## MoTaS4 (space group P-6m2, hexagonal), neutral S vacancy (next to 3 Ta), 24-atom cell
optB88-vdW results
average DOS within approximately ±0.4 eV of the Fermi level: 0.260 states/eV per atom

## Al2Ga2N3As (space group P3m1, trigonal), Fe on the Ga site (4-fold site), 1 in 8
PBE results
remark: doubtful
ΔE_sub: 0.8 eV